DFT results

DD-PBE0 on HSE06 geometries predicts that the H_i–F_O complex in B1 magnesia (charge +1, spin 1/2, about C3v symmetry, nucleus: Mg with 1 H at 1.90 Å and 5 O at 1.99 to 2.16 Å, 1.9 Å from the atom with the most spin, mean of 3 alike) (remark: this charge is never the stable one) has a ²⁵Mg quadrupolar coupling constant CQ of 4.57 MHz and a local spin population from Voronoi analysis of 0.004 electrons.